Relaxed structures from a DFT study of cyclo[CH2CH2CHCHCH] adsorbed on Si/Ti-terminated Ti5Si3(0001)

They can include metastable forms and reference structures, such as a clean host or a free molecule. Learned potentials proposed many of the starting structures, and made any amorphous part.

A slab (C5H7Si36Ti54, net moment 3.7 μB), relaxed in rev-vdW-DF2 with the first 48 atoms held:
102
Lattice="12.894 0 0 -6.447 11.1665 0 0 0 25" pbc="T T F"
Si 6.447 0.807 6
Si 2.525 1.458 6
Si 10.369 1.458 6
Ti 0 1.858 6
Ti 4.838 2.793 6
Ti 8.056 2.793 6
Si 0 4.529 6
Si 3.922 5.18 6
Si 8.972 5.18 6
Ti 6.447 5.58 6
Ti -1.609 6.515 6
Ti 1.609 6.515 6
Si 6.447 8.251 6
Si -2.525 8.902 6
Si 2.525 8.902 6
Ti 0 9.303 6
Ti -4.838 10.237 6
Ti 4.838 10.237 6
Ti 4.298 0 7.276
Ti 8.596 0 7.276
Ti -2.149 3.722 7.276
Ti 2.149 3.722 7.276
Ti -4.298 7.444 7.276
Ti 4.298 7.444 7.276
Ti 1.609 0.929 8.552
Ti 11.285 0.929 8.552
Ti 6.447 1.864 8.552
Si 3.922 2.264 8.552
Si 8.972 2.264 8.552
Si 0 2.915 8.552
Ti 4.838 4.651 8.552
Ti 8.056 4.651 8.552
Ti 0 5.586 8.552
Si -2.525 5.987 8.552
Si 2.525 5.987 8.552
Si 6.447 6.637 8.552
Ti -1.609 8.373 8.552
Ti 1.609 8.373 8.552
Ti 6.447 9.308 8.552
Si -3.922 9.709 8.552
Si 3.922 9.709 8.552
Si 0 10.36 8.552
Ti 4.298 0 9.829
Ti 8.596 0 9.829
Ti -2.149 3.722 9.829
Ti 2.149 3.722 9.829
Ti -4.298 7.444 9.829
Ti 4.298 7.444 9.829
Ti -0.004 1.83 11.031
Ti -4.877 10.256 11.036
Ti 4.882 10.268 11.035
Si 6.448 0.78 11.081
Si 2.548 1.472 11.123
Si 10.339 1.477 11.106
Ti 4.864 2.806 11.083
Ti 8.027 2.809 11.085
Si -0.001 4.484 11.118
Si 3.898 5.192 11.083
Si 8.995 5.19 11.079
Ti 6.448 5.544 11.085
Ti -1.587 6.528 11.083
Ti 1.585 6.534 11.087
Si 6.448 8.216 11.145
Si -2.569 8.927 11.12
Si 2.576 8.932 11.126
Ti 0.004 9.273 11.086
Ti 4.333 0.029 12.533
Ti 8.57 0.039 12.536
Ti 2.187 3.73 12.534
Ti 10.703 3.728 12.541
Ti 4.315 7.394 12.536
Ti 8.592 7.39 12.534
Ti 1.486 0.851 13.498
Ti 11.372 0.885 13.476
Ti 6.446 1.856 13.468
Si 0.002 2.947 13.547
Ti 4.825 4.647 13.47
Ti 8.075 4.648 13.469
Ti 0.005 5.609 13.47
Ti -1.575 8.353 13.457
Ti 1.603 8.364 13.478
Si -3.886 9.687 13.521
Si 3.902 9.694 13.506
Ti 6.486 9.35 13.603
Si 3.936 2.268 13.687
Si 8.958 2.271 13.705
Si -2.486 6 13.708
Si 2.497 6 13.704
Si 6.453 6.594 13.693
Si 0.006 10.322 13.703
C 12.864 0.033 15.225
H 1.976 1.22 15.396
H 11.943 0.635 15.483
H 5.384 9.235 15.786
C 6.297 9.841 15.851
C 1.204 0.625 15.976
H -3.518 10.429 16.3
C 7.425 9.46 16.497
H 0.857 1.388 16.69
C -4.532 10.613 16.691
H 7.591 8.47 16.924
H -4.417 10.809 17.772

A slab (C5H7Si36Ti54, net moment 3 μB), relaxed in rev-vdW-DF2 with the first 48 atoms held:
102
Lattice="12.894 0 0 -6.447 11.1665 0 0 0 25" pbc="T T F"
Si 6.447 0.807 6
Si 2.525 1.458 6
Si 10.369 1.458 6
Ti 0 1.858 6
Ti 4.838 2.793 6
Ti 8.056 2.793 6
Si 0 4.529 6
Si 3.922 5.18 6
Si 8.972 5.18 6
Ti 6.447 5.58 6
Ti -1.609 6.515 6
Ti 1.609 6.515 6
Si 6.447 8.251 6
Si -2.525 8.902 6
Si 2.525 8.902 6
Ti 0 9.303 6
Ti -4.838 10.237 6
Ti 4.838 10.237 6
Ti 4.298 0 7.276
Ti 8.596 0 7.276
Ti -2.149 3.722 7.276
Ti 2.149 3.722 7.276
Ti -4.298 7.444 7.276
Ti 4.298 7.444 7.276
Ti 1.609 0.929 8.552
Ti 11.285 0.929 8.552
Ti 6.447 1.864 8.552
Si 3.922 2.264 8.552
Si 8.972 2.264 8.552
Si 0 2.915 8.552
Ti 4.838 4.651 8.552
Ti 8.056 4.651 8.552
Ti 0 5.586 8.552
Si -2.525 5.987 8.552
Si 2.525 5.987 8.552
Si 6.447 6.637 8.552
Ti -1.609 8.373 8.552
Ti 1.609 8.373 8.552
Ti 6.447 9.308 8.552
Si -3.922 9.709 8.552
Si 3.922 9.709 8.552
Si 0 10.36 8.552
Ti 4.298 0 9.829
Ti 8.596 0 9.829
Ti -2.149 3.722 9.829
Ti 2.149 3.722 9.829
Ti -4.298 7.444 9.829
Ti 4.298 7.444 9.829
Ti 0.006 1.807 11.031
Ti -4.876 10.258 11.029
Si 6.441 0.791 11.067
Si 2.556 1.471 11.112
Si 10.328 1.487 11.129
Ti 4.859 2.819 11.09
Ti 8.019 2.815 11.07
Si -0.003 4.462 11.125
Si 3.888 5.206 11.099
Si 8.992 5.193 11.079
Ti 6.44 5.55 11.077
Ti -1.577 6.529 11.094
Ti 1.567 6.511 11.076
Si 6.44 8.22 11.116
Si -2.573 8.928 11.126
Si 2.533 8.905 11.078
Ti -0.019 9.284 11.081
Ti 4.838 10.246 11.107
Ti 4.344 0.04 12.538
Ti 2.18 3.703 12.542
Ti 10.699 3.738 12.531
Ti 8.59 7.397 12.53
Ti 2.088 11.161 12.501
Ti 4.289 7.467 12.56
Ti 1.554 8.328 13.415
Ti 1.54 0.865 13.494
Ti 6.445 1.837 13.466
Si -0.019 2.927 13.545
Ti 8.048 4.648 13.459
Ti 4.82 4.665 13.471
Ti -0.003 5.57 13.486
Ti -1.586 8.346 13.47
Ti 6.508 9.425 13.47
Si -3.862 9.685 13.523
Ti 11.354 0.823 13.576
Si 8.939 2.262 13.642
Si 3.947 2.276 13.71
Si -2.498 5.995 13.714
Si 2.497 5.99 13.675
Si 6.437 6.616 13.662
Si 3.844 9.722 13.727
Si -0.001 10.303 13.723
C 6.469 11.12 15.164
H 6.762 8.799 15.324
H 0.913 0.539 15.52
C 11.626 0.634 15.581
C 4.204 10.672 15.595
C 6.416 9.732 15.881
H 3.204 10.909 15.978
H 4.582 8.535 16.18
H 11.617 1.406 16.357
C 4.961 9.554 16.354
H 7.142 9.722 16.708
H 4.885 9.768 17.435

A slab (C5H7Si36Ti54, net moment 2.6 μB), relaxed in rev-vdW-DF2 with the first 48 atoms held:
102
Lattice="12.894 0 0 -6.447 11.1665 0 0 0 25" pbc="T T F"
Si 6.447 0.807 6
Si 2.525 1.458 6
Si 10.369 1.458 6
Ti 0 1.858 6
Ti 4.838 2.793 6
Ti 8.056 2.793 6
Si 0 4.529 6
Si 3.922 5.18 6
Si 8.972 5.18 6
Ti 6.447 5.58 6
Ti -1.609 6.515 6
Ti 1.609 6.515 6
Si 6.447 8.251 6
Si -2.525 8.902 6
Si 2.525 8.902 6
Ti 0 9.303 6
Ti -4.838 10.237 6
Ti 4.838 10.237 6
Ti 4.298 0 7.276
Ti 8.596 0 7.276
Ti -2.149 3.722 7.276
Ti 2.149 3.722 7.276
Ti -4.298 7.444 7.276
Ti 4.298 7.444 7.276
Ti 1.609 0.929 8.552
Ti 11.285 0.929 8.552
Ti 6.447 1.864 8.552
Si 3.922 2.264 8.552
Si 8.972 2.264 8.552
Si 0 2.915 8.552
Ti 4.838 4.651 8.552
Ti 8.056 4.651 8.552
Ti 0 5.586 8.552
Si -2.525 5.987 8.552
Si 2.525 5.987 8.552
Si 6.447 6.637 8.552
Ti -1.609 8.373 8.552
Ti 1.609 8.373 8.552
Ti 6.447 9.308 8.552
Si -3.922 9.709 8.552
Si 3.922 9.709 8.552
Si 0 10.36 8.552
Ti 4.298 0 9.829
Ti 8.596 0 9.829
Ti -2.149 3.722 9.829
Ti 2.149 3.722 9.829
Ti -4.298 7.444 9.829
Ti 4.298 7.444 9.829
Ti -0.002 1.819 11.026
Ti -4.864 10.256 11.028
Ti 4.865 10.251 11.047
Si 6.447 0.779 11.08
Si 2.562 1.482 11.141
Si 10.34 1.474 11.123
Ti 4.877 2.811 11.082
Ti 8.028 2.804 11.083
Si -0.001 4.476 11.127
Si 3.906 5.186 11.067
Si 8.991 5.185 11.069
Ti 6.448 5.536 11.073
Ti -1.585 6.529 11.09
Ti 1.585 6.528 11.089
Si -2.574 8.93 11.134
Si 2.566 8.927 11.127
Ti -0.002 9.27 11.082
Si 6.45 8.206 11.155
Ti 4.337 0.036 12.536
Ti 8.559 0.038 12.535
Ti 10.686 3.743 12.533
Ti 2.207 3.754 12.53
Ti 4.283 7.365 12.531
Ti 8.604 7.367 12.524
Ti 11.422 0.85 13.496
Ti 6.451 1.84 13.477
Si -0.008 2.971 13.496
Ti 8.073 4.65 13.468
Ti 4.82 4.661 13.472
Ti -0.001 5.597 13.484
Ti -1.598 8.366 13.486
Ti 1.586 8.361 13.482
Si -3.875 9.655 13.491
Si 3.861 9.671 13.498
Ti 1.516 0.896 13.626
Ti 6.443 9.41 13.637
Si 3.957 2.288 13.687
Si 8.96 2.27 13.697
Si -2.482 6.004 13.729
Si 2.475 6.006 13.738
Si 6.448 6.599 13.656
Si 0 10.318 13.707
C 0.001 0.031 15.177
H 11.888 0.492 15.466
C 6.685 9.791 15.645
C 1.183 0.805 15.715
H 5.78 9.133 15.718
H 0.924 1.782 16.139
H -3.439 10.812 16.129
C -4.404 11.06 16.602
H -4.64 8.858 16.844
C -5.246 9.778 16.802
H 2.282 0.381 17.56
H 7.089 9.842 17.755

A slab (C5H7Si36Ti54, net moment 1.1 μB), relaxed in rev-vdW-DF2 with the first 48 atoms held:
102
Lattice="12.894 0 0 -6.447 11.1665 0 0 0 25" pbc="T T F"
Si 6.447 0.807 6
Si 2.525 1.458 6
Si 10.369 1.458 6
Ti 0 1.858 6
Ti 4.838 2.793 6
Ti 8.056 2.793 6
Si 0 4.529 6
Si 3.922 5.18 6
Si 8.972 5.18 6
Ti 6.447 5.58 6
Ti -1.609 6.515 6
Ti 1.609 6.515 6
Si 6.447 8.251 6
Si -2.525 8.902 6
Si 2.525 8.902 6
Ti 0 9.303 6
Ti -4.838 10.237 6
Ti 4.838 10.237 6
Ti 4.298 0 7.276
Ti 8.596 0 7.276
Ti -2.149 3.722 7.276
Ti 2.149 3.722 7.276
Ti -4.298 7.444 7.276
Ti 4.298 7.444 7.276
Ti 1.609 0.929 8.552
Ti 11.285 0.929 8.552
Ti 6.447 1.864 8.552
Si 3.922 2.264 8.552
Si 8.972 2.264 8.552
Si 0 2.915 8.552
Ti 4.838 4.651 8.552
Ti 8.056 4.651 8.552
Ti 0 5.586 8.552
Si -2.525 5.987 8.552
Si 2.525 5.987 8.552
Si 6.447 6.637 8.552
Ti -1.609 8.373 8.552
Ti 1.609 8.373 8.552
Ti 6.447 9.308 8.552
Si -3.922 9.709 8.552
Si 3.922 9.709 8.552
Si 0 10.36 8.552
Ti 4.298 0 9.829
Ti 8.596 0 9.829
Ti -2.149 3.722 9.829
Ti 2.149 3.722 9.829
Ti -4.298 7.444 9.829
Ti 4.298 7.444 9.829
Ti 4.865 2.807 11.013
Ti 8.01 2.818 11.047
Ti 6.448 5.535 11.018
Si 6.448 0.772 11.123
Si 2.572 1.482 11.147
Si 10.319 1.491 11.118
Ti -0.001 1.828 11.096
Si -0.003 4.51 11.067
Si 3.892 5.198 11.13
Si 9.01 5.197 11.132
Ti -1.573 6.535 11.071
Ti 1.581 6.539 11.081
Si 6.451 8.195 11.144
Si -2.536 8.912 11.062
Si 2.549 8.922 11.076
Ti 0.007 9.27 11.079
Ti -4.858 10.249 11.077
Ti 4.868 10.259 11.099
Ti -2.106 3.748 12.535
Ti 2.072 3.765 12.531
Ti -4.219 7.484 12.535
Ti 4.243 7.486 12.538
Ti -2.131 11.094 12.534
Ti 2.148 11.146 12.541
Si 3.809 2.211 13.413
Si 6.452 6.732 13.443
Ti 1.552 0.897 13.471
Ti 11.25 0.953 13.496
Ti 6.374 1.915 13.533
Si 8.945 2.303 13.542
Ti 5.018 4.549 13.504
Ti 0.03 5.572 13.463
Ti -1.612 8.392 13.462
Ti 1.632 8.372 13.465
Ti 6.447 9.357 13.47
Si -0.012 2.868 13.738
Ti 8.06 4.711 13.665
Si -2.458 6.015 13.673
Si 2.535 5.989 13.688
Si -3.959 9.736 13.728
Si 3.957 9.746 13.726
Si 0.013 10.327 13.689
H 7.037 1.473 15.34
C 5.712 3.363 15.323
C 6.418 4.675 15.385
H 4.69 3.36 15.735
C 7.809 4.401 15.786
H 5.892 5.538 15.82
C 6.609 2.315 15.99
H 8.375 5.243 16.212
H 8.754 2.53 16.493
C 7.811 3.096 16.568
H 6.05 1.744 16.745
H 7.625 3.288 17.642

A slab (C5H7Si36Ti54, net moment 0.5 μB), relaxed in rev-vdW-DF2 with the first 48 atoms held:
102
Lattice="12.894 0 0 -6.447 11.1665 0 0 0 25" pbc="T T F"
Si 6.447 0.807 6
Si 2.525 1.458 6
Si 10.369 1.458 6
Ti 0 1.858 6
Ti 4.838 2.793 6
Ti 8.056 2.793 6
Si 0 4.529 6
Si 3.922 5.18 6
Si 8.972 5.18 6
Ti 6.447 5.58 6
Ti -1.609 6.515 6
Ti 1.609 6.515 6
Si 6.447 8.251 6
Si -2.525 8.902 6
Si 2.525 8.902 6
Ti 0 9.303 6
Ti -4.838 10.237 6
Ti 4.838 10.237 6
Ti 4.298 0 7.276
Ti 8.596 0 7.276
Ti -2.149 3.722 7.276
Ti 2.149 3.722 7.276
Ti -4.298 7.444 7.276
Ti 4.298 7.444 7.276
Ti 1.609 0.929 8.552
Ti 11.285 0.929 8.552
Ti 6.447 1.864 8.552
Si 3.922 2.264 8.552
Si 8.972 2.264 8.552
Si 0 2.915 8.552
Ti 4.838 4.651 8.552
Ti 8.056 4.651 8.552
Ti 0 5.586 8.552
Si -2.525 5.987 8.552
Si 2.525 5.987 8.552
Si 6.447 6.637 8.552
Ti -1.609 8.373 8.552
Ti 1.609 8.373 8.552
Ti 6.447 9.308 8.552
Si -3.922 9.709 8.552
Si 3.922 9.709 8.552
Si 0 10.36 8.552
Ti 4.298 0 9.829
Ti 8.596 0 9.829
Ti -2.149 3.722 9.829
Ti 2.149 3.722 9.829
Ti -4.298 7.444 9.829
Ti 4.298 7.444 9.829
Ti 4.867 2.797 11.01
Ti 7.995 2.828 11.031
Ti 6.458 5.553 11.01
Si 6.448 0.767 11.136
Si 2.57 1.481 11.145
Si 10.306 1.494 11.128
Ti -0.009 1.828 11.094
Si 0.001 4.508 11.069
Si 3.897 5.195 11.139
Si 9.007 5.199 11.136
Ti -1.575 6.53 11.082
Ti 1.583 6.53 11.085
Si 6.449 8.201 11.145
Si -2.535 8.908 11.058
Si 2.543 8.912 11.068
Ti 0.004 9.266 11.082
Ti -4.858 10.249 11.083
Ti 4.859 10.261 11.094
Ti -2.098 3.757 12.533
Ti 2.086 3.768 12.536
Ti -4.22 7.486 12.531
Ti 4.226 7.476 12.536
Ti -2.146 11.079 12.531
Ti 2.145 11.106 12.533
Si 3.828 2.204 13.418
Si 8.976 2.262 13.449
Si 6.452 6.75 13.417
Ti 1.563 0.903 13.472
Ti 11.284 0.93 13.482
Ti 0.018 5.568 13.467
Ti -1.627 8.384 13.466
Ti 1.634 8.366 13.467
Ti 6.447 9.362 13.472
Ti 6.401 1.898 13.588
Ti 5.104 4.499 13.568
Ti 8.004 4.675 13.588
Si -0.005 2.869 13.735
Si -2.487 6.004 13.696
Si 2.517 5.991 13.704
Si -3.966 9.734 13.746
Si 3.959 9.737 13.734
Si 0.004 10.319 13.695
H 7.36 1.836 15.418
H 8.538 3.875 15.417
C 5.368 2.997 15.467
C 6.536 5.02 15.466
C 5.192 4.448 15.636
H 4.573 2.37 15.884
H 6.683 6.023 15.882
C 6.775 2.643 15.97
C 7.547 3.979 15.969
H 4.426 4.89 16.276
H 6.705 2.2 16.979
H 7.895 4.262 16.978
